DFT results

At the r2SCAN meta-GGA level, an O atom (bonded to 3 In; 2.89 Å from the defect) at an O vacancy (charge +2; the missing O was bonded to 4 In; nearest metals In at 2.3 Å, In at 2.3 Å, In at 2.5 Å, In at 2.6 Å and Ga at 3.7 Å) in amorphous mixed oxide of indium, gallium and zinc in the atomic proportions 4:1:1 (remark: such values missed their lab check; a learned potential made the glass) shows a quadrupole coupling C_Q of ¹⁷O of 5.39 MHz and a field-gradient asymmetry η of 0.75.
At the r2SCAN meta-GGA level, an O atom (bonded to 2 In, 1 Ga and 1 Zn; 3.95 Å from the defect) at interstitial H (charge -1; as H on metal; nearest metals Zn at 1.7 Å, In at 1.8 Å, In at 2.8 Å, Ga at 3.3 Å and Zn at 3.5 Å) in InGaZnO4 quenched into the amorphous state at 3 K ps⁻¹ (remark: such values missed their lab check; a learned potential made the glass; usually not the lowest form at this charge) shows a quadrupole coupling C_Q of ¹⁷O of -2.89 MHz and a field-gradient asymmetry η of 0.79.
At the r2SCAN with semicore states level, an O atom (bonded to 3 In at 2.02 to 2.42 Å) in amorphous In2O3 (defect-free, quenched sample 2) (remark: such values missed their lab check; a learned potential made the glass) shows a quadrupole coupling C_Q of ¹⁷O of 4.96 MHz.
At the LAK on r2SCAN geometries level, an O atom (bonded to 1 Ga and 2 Zn; 2.89 Å from the defect) at interstitial H (charge +1; as a hydroxyl; nearest metals Ga at 2.4 Å, Zn at 2.5 Å, Ga at 3.2 Å, In at 3.3 Å and In at 3.6 Å) in amorphous mixed oxide of indium, gallium and zinc in the atomic proportions 1:1:2 (remark: such values missed their lab check; a learned potential made the glass) shows a quadrupole coupling C_Q of ¹⁷O of 4.31 MHz.
According to HSE06 on r2SCAN geometries, an O atom (bonded to 3 Ga; 2.75 Å from the defect) at an O vacancy holding one H (charge +1; as H on metal; the missing O was bonded to 3 Ga; nearest metals Ga at 1.8 Å, Ga at 2.2 Å, Ga at 2.3 Å, Ga at 2.8 Å and Ga at 3.4 Å) in amorphous indium gallium oxide with an atomic In:Ga ratio of 1:5 (remark: such values missed their lab check; a learned potential made the glass) has a quadrupole coupling C_Q of ¹⁷O of 6.11 MHz.
At the HSE06 on r2SCAN geometries level, an O atom (bonded to 3 In at 2.01 to 2.22 Å) in amorphous mixed oxide of indium, gallium and zinc in the atomic proportions 10:1:1 (sample 4, generated by quenching, no defect introduced) (remark: such values missed their lab check; a learned potential made the glass) shows a quadrupole coupling C_Q of ¹⁷O of 4.00 MHz.
According to r2SCAN meta-GGA, an O atom (bonded to 2 Ga and 1 Zn; 3.78 Å from the defect) at interstitial H (charge -1; as a hydroxyl; nearest metals Zn at 2.4 Å, Ga at 2.4 Å, Ga at 2.9 Å, Ga at 3.1 Å and Ga at 3.6 Å) in amorphous gallium zinc oxide with an atomic Ga:Zn ratio of 5:1 (remark: such values missed their lab check; a learned potential made the glass; metals trap two of the electrons, and in HSE06 such forms are almost never as stable as charge +1; includes a lasting rearrangement of the glass; the sign means little, as η is near 1) has a quadrupole coupling C_Q of ¹⁷O of 5.03 MHz and a field-gradient asymmetry η of 0.98.
At the HSE06 on r2SCAN geometries level, an O atom (bonded to 1 In, 1 Ga and 1 Zn; 2.75 Å from the defect) at an O vacancy holding two H (charge 0; as two H on metals; the missing O was bonded to 4 In; nearest metals In at 1.9 Å, In at 2.4 Å, In at 2.6 Å, In at 3.5 Å and In at 3.6 Å) in amorphous mixed oxide of indium, gallium and zinc in the atomic proportions 2:1:1 (remark: such values missed their lab check; a learned potential made the glass; includes a lasting rearrangement of the glass) shows a quadrupole coupling C_Q of ¹⁷O of 2.61 MHz.
According to HSE06 on r2SCAN geometries, an O atom (bonded to 3 Ga; 3.86 Å from the defect) at interstitial H (charge +1; as a hydroxyl; nearest metals Ga at 2.5 Å, Ga at 2.7 Å, In at 2.7 Å, In at 2.7 Å and Ga at 2.8 Å) in amorphous indium gallium oxide with an atomic In:Ga ratio of 1:1 (remark: such values missed their lab check; a learned potential made the glass) has a quadrupole coupling C_Q of ¹⁷O of 6.79 MHz.
At the r2SCAN meta-GGA level, an O atom (bonded to 4 In; 3.59 Å from the defect) at an O vacancy (charge +2; the missing O was bonded to 3 In; nearest metals In at 2.1 Å, In at 2.6 Å, In at 3.4 Å, In at 3.5 Å and In at 3.5 Å) in amorphous indium zinc oxide with an atomic In:Zn ratio of 2:1 (remark: such values missed their lab check; a learned potential made the glass; the sign means little, as η is near 1) shows a quadrupole coupling C_Q of ¹⁷O of 2.29 MHz and a field-gradient asymmetry η of 0.95.
According to r2SCAN meta-GGA, an O atom (bonded to 1 In and 2 Ga at 1.83 to 2.25 Å) in amorphous mixed oxide of indium, gallium and zinc in the atomic proportions 1:3:2 (sample 3, generated by quenching, no defect introduced) (remark: such values missed their lab check; a learned potential made the glass) has a quadrupole coupling C_Q of ¹⁷O of -4.11 MHz and a field-gradient asymmetry η of 0.64.
At the LAK on r2SCAN geometries level, an O atom (bonded to 1 In, 1 Ga and 2 Zn; 3.02 Å from the defect) at interstitial H (charge -1; as a hydroxyl; nearest metals Zn at 2.1 Å, In at 2.4 Å, Zn at 2.5 Å, Zn at 2.6 Å and Zn at 2.9 Å) in amorphous In-Ga-Zn oxide (In:Ga:Zn = 5:1:6) (remark: such values missed their lab check; a learned potential made the glass; the structure isn't a minimum in HSE06; it may ionize in a larger cell; metals trap two of the electrons, and in HSE06 such forms are almost never as stable as charge +1; includes a lasting rearrangement of the glass) shows a quadrupole coupling C_Q of ¹⁷O of -2.99 MHz.
At the LAK on r2SCAN geometries level, an O atom (bonded to 1 Ga and 2 Zn; 3.69 Å from the defect) at an O vacancy holding two H (charge +2; as one H on metal and a hydroxyl; the missing O was bonded to 2 Ga and 1 Zn; nearest metals Ga at 1.7 Å, Ga at 2.1 Å, Zn at 2.2 Å, Zn at 3.3 Å and Zn at 3.5 Å) in amorphous gallium zinc oxide with an atomic Ga:Zn ratio of 1:1 (remark: such values missed their lab check; a learned potential made the glass) shows a quadrupole coupling C_Q of ¹⁷O of 4.43 MHz.
According to LAK on r2SCAN geometries, an O atom (bonded to 3 In and 1 Ga; 3.27 Å from the defect) at interstitial H (charge -1; as H on metal; nearest metals Ga at 1.6 Å, In at 2.5 Å, In at 2.7 Å, Ga at 3.2 Å and Ga at 3.3 Å) in amorphous mixed oxide of indium, gallium and zinc in the atomic proportions 3:2:1 (remark: such values missed their lab check; a learned potential made the glass; usually not the lowest form at this charge; includes a lasting rearrangement of the glass; the sign means little, as η is near 1) has a quadrupole coupling C_Q of ¹⁷O of -1.91 MHz.
According to r2SCAN meta-GGA, an O atom (bonded to 2 Ga and 1 Zn; 2.61 Å from the defect) at an O vacancy (charge 0; the missing O was bonded to 1 In and 2 Ga; nearest metals Ga at 1.3 Å, Ga at 1.7 Å, In at 2.5 Å, Ga at 3.1 Å and Ga at 3.4 Å) in amorphous mixed oxide of indium, gallium and zinc in the atomic proportions 1:4:1 (remark: such values missed their lab check; a learned potential made the glass) has a quadrupole coupling C_Q of ¹⁷O of 6.11 MHz and a field-gradient asymmetry η of 0.37.
According to LAK on r2SCAN geometries, an O atom (bonded to 4 In; 3.68 Å from the defect) at interstitial H (charge -1; as H on metal; nearest metals Zn at 1.6 Å, In at 2.0 Å, In at 3.3 Å, Ga at 3.4 Å and In at 3.6 Å) in amorphous mixed oxide of indium, gallium and zinc in the atomic proportions 2:2:1 (remark: such values missed their lab check; a learned potential made the glass; usually not the lowest form at this charge; includes a lasting rearrangement of the glass) has a quadrupole coupling C_Q of ¹⁷O of -2.42 MHz.